Calculated properties

HSE06-D3(BJ)//r2SCAN+rVV10 predicts that the reaction [C5H7O2]* + HfCpCl3 → Cl* + [C5H7O2]Hf(C5H5)Cl2 (HfCpCl3 = trichloro(cyclopentadienyl)hafnium) at a full inhibitor layer of acetylacetone (enol) (bound by Hacac + NH2* → C5H7O2* + NH3; 3.4 per nm²), less one molecule per cell, on amorphous Si3N4 with 4.3 NH2 and 4.3 NH per nm² (1.16 nm² cell) (remark: not checked against measurements; its edge-sharing tetrahedra may be unusually reactive; one patch of a glass that a learned potential made; the slab has a lower form) has a saddle-point energy relative to the isolated reactants of 1.34 eV, a reaction barrier from the adsorbed state of 2.32 eV, an energy of the adsorbed products relative to the separated reactants of -1.10 eV and an overall energy change of reaction from isolated reactants to isolated products of -0.11 eV.
RPBE//rev-vdW-DF2 gives the reaction MoO2Br2* → MoO2Br* + Br* on Mo(110) precovered with 10.7 O per nm² (1.12 nm² cell) (remark: the layer has a lower arrangement that the search missed; the barrier may be too high, as the path starts above the reactants' lowest state; the layer rearranges into a higher form than its reference, and a lower one may exist) a TS energy vs. gas-phase reactant of -0.15 eV and a change in transition-state energy from the clean surface, with both energies relative to the gas of 2.91 eV.